wurtzite carborundum (10-10), 13.3 Å slab, dangling bonds saturated with H by MS2 -> ionization energy 5.20 eV
Cs2NbSbO6 (space group Fm-3m, cubic) by DFT (LDA) -> bulk modulus 176 GPa